Formula  Case  Theory  Result
INT1 for aqueous H₂O₂-mediated Sn–O cleavage in Sn(OH)₂F–OSn(OH)₃ (SnO₂ cluster model), with the O–O bond of H₂O₂ unbroken  3 further explicit waters, etchant at 1 mol/L, a path on which the metal first binds the new group; at this point: with the bond whole and a new group other than water on the metal  B3LYP-D4/C-PCM  tin–oxygen separation along the bond to the leaving group 2.144 Å
the first transition state in the aqueous cleavage of the Sn-O bond of Sn(CH3)(OH)2-OSn(OH)2CH3 (a cluster model of a tin-oxo resist) by HO2⁻ (keeping its O-O bond)  3 further explicit waters, etchant at 1 mol/L, a path on which the metal first binds the new group; at this point: Sn-O forms and 2 H transfers  B3LYP-D4/C-PCM  tin–oxygen separation along the bond to the leaving group 2.156 Å; absolute value of the imaginary frequency 825 cm-1; length of the forming Sn–O bond 2.410 Å; ∠(forming bond, bond to LG) 84 deg